Calculated properties

| crystal | space group | system | functional | remark | result |
|---|---|---|---|---|---|
| polar orthorhombic ZrO₂ (space group 29) with cation-site Ba at 3.12% and compensating O vacancies on 1.56% of the O sublattice | - | (111) film with εxx = εyy = -3% in the film plane, one Zr₃₁BaO₆₃ SQS supercell, homogeneous reversal via space group Pbcm, O atoms traversing the cation planes | DFT (PBEsol) | not checked against measurements | ferroelectric switching energy barrier 99.1 meV per formula unit; ΔE between final and initial polarization states, E_final − E_initial, with dopants kept on their original sites -8.6 meV per formula unit; half of the polarisation reversal 2P_s along the c-axis 60.3 μC/cm2 |
| rutile TiO2 | P42/mnm | interstitial Co | DD-RSH-CAM | a lower state may be missing; this method missed its lab check on levels | zero-phonon transition energy for electron capture by the q = +3 defect 2.11 eV; Franck-Condon shift dFC for capture of an electron by a center of charge +3 1.01 eV; average phonon energy ⟨ħω⟩ for electron trapping at a defect of charge +3 84 meV; Huang–Rhys factor (lower bound) for electron capture in the +3 charge state 12.0; classical barrier for nonradiative electron capture in the +3 charge state 0.30 eV; PL band maximum ħω_max for radiative capture of a CBM electron in charge state +3 1.09 eV |
| dissociation of SiIN(C(CH₃)(NCH₃))(CH₃)* into Me-amd* and SiI* on Ru/Si-terminated RuSi(110) (CsCl structure) | - | Me-amd: N,N'-dimethylacetamidinate | RPBE//rev-vdW-DF2 | the saddle has no imaginary mode on a rigid slab | reaction barrier measured from the adsorbed reactant 0.61 eV |
| α-Al2O3 | R-3c | N on O's site next to a vacancy of Al, charge -1, spin 1/2, about C1 symmetry, nucleus: Al with 5 O at 1.76 to 2.10 Å and 1 N at 2.01 Å, 2.01 Å from the atom with the most spin | hybrid DFT (HSE06) | the isotropic part lacks core polarization | ²⁷Al Fermi contact coupling A_iso -20.4 MHz; axial hyperfine coupling constant b of ²⁷Al with A∥ = a + 2b 0.80 MHz |
| a-InGaZnO₄ model prepared by cooling at 3 K/ps | - | O atom (bonded to 1 In, 2 Ga and 1 Zn at 1.92 to 2.25 Å), no defects, quench #8 | LAK on r2SCAN geometries | such values missed their lab check; a learned potential made the glass | nuclear quadrupole coupling constant C_Q of ¹⁷O -1.80 MHz |
| HfO₂(1̄11) (monoclinic, chlorinated surface, 9.2 Cl/nm²) | - | reaction Hf* + 4 Cl* + THF(g) → Hf vacancy + HfCl4(THF)(g) at a top Hf atom (originally bonded to 4 O and 3 Cl), periodic surface cell, 1.31 nm² in area | RPBE//r2SCAN+rVV10 | not checked against measurements; includes the strain of a crowded layer; may include a rearrangement of the surface | overall ΔE per removed atom -2.75 eV |
| alpha-trisilicon tetranitride | - | Pb_Si defect, 6c Wyckoff site, 4 N neighbors, mean distance 1.74 Å | DD-RSH-CAM | this charge state isn't settled | nearest-neighbor Pb-N distance (charge state -2) 2.24 Å; Δr(Pb) from the lattice site, q = -2 1.93 Å |
| gas-phase reaction MoOF4 + cyclo[NHSiH2NHSiH2] → MoO(NHSiH2NHSiH2F)F3 | - | second reactant: a molecular model of a silazane ring of two Si; surface modeled: silicon nitride | ωB97X-D3(BJ) | the new group bends back onto the metal, which a surface may not allow | Mo–F distance in the product (broken bond) 4.99 Å; Mayer bond order of the broken Mo-F bond in the product 0.00; interatomic distance R(Mo-N) of the newly created bond in the product 1.92 Å; Mayer bond index for the Mo-N bond formed in the product 1.13; interatomic distance R(Si-F) of the newly created bond in the product 1.61 Å; Mayer bond index for the Si-F bond formed in the product 1.08 |
| adsorbate-free Mo(110) | - | C atom (bonded to H and 2 C; one of 2 alike) of intact adsorbed MgCp2, surface concentration Γ = 0.89 nm⁻² | r2SCAN on r2SCAN+rVV10 geometries | partly dissociated, with a bond stretched by over 18% | net Bader charge of the carbon atom in the ground state -0.03 e; C Bader charge (core-hole state, incl. hole charge) -1.24 e; ΔN_Bader of the adsorbate (core-hole state minus ground state, overestimates charge transfer) 0.77 |
| non-crystalline silicon oxycarbide containing 9 atom % C but no H (simulation cell Si₄₂C₁₀O₆₄) | - | reaction Si-O + NH3 → Si-NH2 + H-O of one molecule with one Si-O bond, site selected as typical, Si–O distance 1.66 Å, first shell of 3 O and 1 C for the attacked Si and 2 Si for the leaving O, Si–O–Si = 129° | transition-state theory on r2SCAN+rVV10 | not checked against measurements; the glass is a bond-switching model; other bonds change too; no tunnelling or back reaction | log₁₀ k_eff (effective rate per bond in s⁻¹, equilibrium with 1 bar gas, 400 °C) -6.5; log₁₀ k_eff (effective rate per bond in s⁻¹, equilibrium with 1 bar gas, 900 °C) -1.8 |
| O-vacancy defect near the interface of an amorphous HfO₂ film on amorphous InGaZnO₄ | - | 1.0 Å into the amorphous InGaZnO4 from interface 1, total charge 0, reaction: the O vacancy + H2 → 2 H on its cations | HISS | one path at one site in one model; an end point may not be fully relaxed; not checked against measurements | ΔE‡ (forward) 0.94 eV; backward barrier 0.69 eV; reaction energy 0.25 eV |
| vanadium aluminium carbide MAX phase | P6₃/mmc | single-crystalline, (0001) top surface, I ∥ [112̄0], specularity parameter p = 0 at all surfaces | r2SCAN + a Boltzmann size-effect model | not checked against measurements; its bulk resistivity comes from a calculation that missed its lab check | film resistivity ρ at t = 5 nm, T = 295 K 17.9 micro-ohm cm; film resistivity ρ at t = 10 nm, T = 295 K 15.8 micro-ohm cm; film resistivity ρ at t = 20 nm, T = 295 K 14.8 micro-ohm cm |
| single gas-phase pair of neutral Mo and Au atoms | - | lowest-lying electronic state obtained | scalar-relativistic r2SCAN | - | energy of the HOMO with the atoms 0.35 Å apart -2.22 eV; energy of the HOMO with the atoms 0.4 Å apart -3.15 eV; energy of the HOMO with the atoms 0.45 Å apart -3.32 eV; energy of the HOMO with the atoms 0.5 Å apart -3.22 eV; energy of the HOMO with the atoms 0.6 Å apart -3.32 eV; energy of the HOMO with the atoms 0.7 Å apart -4.40 eV |
| V_O containing one H in amorphous In_1Ga_2Zn_1O_x | - | Ga-bound H in charge state +1, bond length 1.60 Å, min. H···O separation 2.73 Å | DFT (r2SCAN) | a learned potential made the glass; this method's wavenumbers just missed their lab check | highest hydrogen mode frequency, harmonic 1734 cm-1; net atomic charge of H from Bader analysis -0.45 e |
| anatase TiO₂ co-doped with 1 Sc on Ti and 1 F on O sites per 16 formula units | - | most stable configuration found, fully relaxed cell, orthorhombic Pmm2, parent anatase axes with a ≤ b | PBEsol on r2SCAN+rVV10 geometries | not checked against measurements | average Born effective charge of Ti along the a axis 6.31 e; mean Born effective charge Z*bb of Ti 6.50 e; average c-axis Born charge of titanium 5.63 e; average Born effective charge of Sc along the a axis 3.84 e; mean Born effective charge Z*bb of Sc 4.77 e; average c-axis Born charge of scandium 4.16 e |
| substitutional Ga atom in the top layer of Ru(0001) | - | - | rev-vdW-DF2 | - | vertical offset of Ga above the highest atoms of the clean substrate 0.23 Å; off-site displacement of Ga 0.23 Å; Ga–Ru NN distance 2.76 Å; QTAIM charge of Ga 0.24 e; maximum relaxation distance of any host atom 0.05 Å |
| amorphous mixed oxide of indium, gallium and zinc in the atomic proportions 4:1:1 | - | O atom (bonded to 3 In and 1 Zn; 2.50 Å from the defect) at an O vacancy (charge 0; the missing O was bonded to 3 In and 1 Zn; nearest metals Zn at 1.9 Å, In at 2.0 Å, In at 2.1 Å, In at 2.3 Å and In at 3.7 Å) | LAK on r2SCAN geometries | such values missed their lab check; a learned potential made the glass; it may ionize in a larger cell | nuclear quadrupole coupling constant C_Q of ¹⁷O 4.33 MHz |
| an O dangling bond (backed by two Hf) with added H near the interface of amorphous HfO2 on monolayer WSe2 | - | 1.2 Å into the amorphous HfO2 from interface 2 | r2SCAN+rVV10 | one site in one model; shallow levels aren't counted; a lower structure may be missing | energetically favoured defect charge q throughout the energy gap of single-layer WSe₂ 0.00 e |
| gas-phase dissociation In(SiMe3)Cl2 → In(SiMe3)Cl + Cl | - | - | B2GP-PLYP-D3(BJ)//ωB97X-D3(BJ) | not checked against measurements | dissociation energy at 0 K 3.89 eV |
| V_O near the SiO₂/4H-SiC(11̄00) interface | - | interface 2, depth 5.5 Å into a-SiO₂, 2 silicon neighbors | hybrid DFT (HSE06) | one site in one model; one charge is only metastable; this method missed its lab check | +1/0 trap level above the valence band edge of 4H-SiC -0.05 eV; +1/0 transition level below the CBM of 4H-SiC 3.19 eV; thermodynamic transition level ε(+1/0) relative to the valence band maximum of amorphous SiO₂ 2.30 eV; conduction band minimum of amorphous SiO₂ minus the (+1/0) charge transition level 5.17 eV |
| amorphous In2O3 | - | O atom (bonded to 4 In; 2.75 Å from the defect) at interstitial H (charge -1; as H on metal; nearest metals In at 1.8 Å, In at 2.3 Å, In at 2.5 Å, In at 2.5 Å and In at 3.2 Å) | HSE06 on r2SCAN geometries | such values missed their lab check; a learned potential made the glass; usually not the lowest form at this charge | nuclear quadrupole coupling constant C_Q of ¹⁷O 5.02 MHz |
| Ge–H bond oxidation in GeH(GeH₃)F-H (germanium cluster model) by aqueous peracetic acid (PAA) | - | 3 additional explicit water molecules, 1 M etchant, stepwise oxidation | ωB97M-V/SMD//B3LYP-D4 | this method missed its lab check; probably too high, as this functional overestimates saddles with a long O-O bond | electronic energy of the second transition state relative to the separated reactants (Ge-O forms, H-O forms, Ge-H breaks and O-O breaks) 84.7 kJ/mol |
| Si(100)-(2×1), with one NH2 and one H on each dimer, and every NH2 on the same side of the row | - | inhibitor layer of butanethiol (bound by BuSH + NH2* → C4H9S* + NH3), 1.18 nm² cell | HSE06-D3(BJ)//r2SCAN+rVV10 | r2SCAN+rVV10 missed its lab check on layers' densities and losses; this layer may not form | number of molecules per unit area at saturation (until sites run out or further molecules gain over 0.5 eV less than the first) 3.4 molecules per nm² |
| interstitial H in amorphous In-Ga-Zn oxide (In:Ga:Zn = 1:1:2) | - | - | HISS | a learned potential made the glass; the activation energy is too high, to judge by measurements | standard deviation among samples of the long-range migration barrier measured from the deepest site, charge +1 0.11 eV |
| SrPdGe₃ | I4mm | structure optimized with r2SCAN | r2SCAN + SOC + Boltzmann transport with a constant mean free path | not checked against measurements | three-axis-averaged transverse orbital Δρ/ρ(0) at Bℓ = 100 T nm (ℓ the mean free path) 1.5 %; three-axis-averaged transverse orbital Δρ/ρ(0) at Bℓ = 1000 T nm (ℓ the mean free path) 44 %; longitudinal Lorentz-force magnetoresistance Δρ/ρ0 (three-axis mean, B × mean free path = 100 T nm) 0.69 %; longitudinal Lorentz-force magnetoresistance Δρ/ρ0 (three-axis mean, B × mean free path = 1000 T nm) 14 % |
| Ir₂Si | Pnma | DFT-r2SCAN optimised structure, b0 < a0 < c0 | r2SCAN + SOC | - | specific Sharvin conductance, (001) plane 0.279 ×10¹⁵ S/m²; specific Sharvin conductance, (100) plane 0.404 ×10¹⁵ S/m²; specific Sharvin conductance, (010) plane 0.433 ×10¹⁵ S/m²; specific Sharvin conductance, (110) plane 0.430 ×10¹⁵ S/m²; specific Sharvin conductance, (101) plane 0.366 ×10¹⁵ S/m²; specific Sharvin conductance, (011) plane 0.416 ×10¹⁵ S/m² |
| tetragonal (P42/nmc) Hf0.5Zr0.5O2 with Sc on 6.25% of the cation sites and compensating vacancies on 1.56% of the O sites | - | stress-free, one quasi-random Hf15Zr15Sc2O63 cell | HSE06 on r2SCAN+rVV10 geometries | not checked against measurements | highest occupied energy level vs. that of the polar Pca2_1 polymorph, aligned on the anions -0.13 eV; conduction-band-minimum shift from the polar Pca21 phase's value, anion-aligned 0.52 eV |
| a-GaZnO (Ga:Zn = 2:1) | - | Ga atom (neighbours O at 1.78, 1.83, 1.88 and 1.90 Å; nearest metal Ga at 2.97 Å; 4.34 Å from the defect) at an O vacancy (charge +1; the missing O was bonded to 3 Ga; nearest metals Ga at 1.8 Å, Ga at 1.8 Å, Ga at 2.6 Å, Ga at 3.5 Å and Ga at 3.5 Å) | HSE06 on r2SCAN geometries | not checked against measurements; a learned potential made the glass; this method's Ga and In couplings were 30 to 70% too small in two measured radicals; the isotropic part lacks core polarization; this form is never the stable one in HSE06 | A_iso(⁶⁹Ga) 51.9 MHz; ⁶⁹Ga hyperfine tensor eigenvalue closest to zero 49.2 MHz; ⁶⁹Ga HFC tensor principal value of intermediate magnitude 49.5 MHz; largest-magnitude principal value of the ⁶⁹Ga hyperfine tensor 56.8 MHz |
| wurtzite GaN with Zn on 4.17% of the cation sites and Ta on 2.08% of the cation sites | - | stress-free, one quasi-random Ga45Zn2TaN48 cell | r2SCAN+rVV10 | not checked against measurements | k_t² 1.8 % |
| W((CH3)3CN)2(N(CH3)2)2 adsorbed on Si-terminated tetragonal WSi2(112) | - | - | optB88-vdW//rev-vdW-DF2 | the same calculation in rev-vdW-DF2 missed its lab check on binding energies | ΔG_ads (harmonic approximation, 200 °C, 10 Pa) -0.93 eV; ΔG_ads (harmonic approximation, 300 °C, 10 Pa) -0.54 eV; ΔG_ads (harmonic approximation, 400 °C, 10 Pa) -0.15 eV |
| gas-phase SeH⁺ production via e⁻ + SeH(SiH₃) → SeH⁺ + SiH₃ + 2e⁻ | - | - | ωB97M-V//ωB97X-D3(BJ) | not checked against measurements | thermochemical threshold at 0 K 12.98 eV |
| rutile stannic oxide | P4₂/mnm | Gaᵢ defect, most stable configuration on the diffusion path | DFT (r2SCAN) | not checked against measurements | lowest eigenvalue of the elastic dipole tensor in charge state +3, with the Fermi level at the VBM (positive for lattice expansion) 6.5 eV; middle of the three eigenvalues of the elastic dipole P, charge state q = +3, Fermi level pinned at the VBM, P > 0 for expansion 9.8 eV; maximum eigenvalue of the elastic dipole tensor Pij for q = +3 and EF = E_VBM (positive = expansive) 17.8 eV |